Simulation summary

At the HSE06 + spin-orbit coupling level, holes in MgGa2Te4 (I-4) shows a Seebeck coefficient at 300 K (doping 1e+18 per cm³) of 506 μV/K, a Seebeck coefficient at 300 K (doping 1e+19 per cm³) of 311 μV/K, a Seebeck coefficient at 300 K (doping 1e+20 per cm³) of 135 μV/K and a Seebeck coefficient at 300 K (doping 1e+21 per cm³) of 38 μV/K.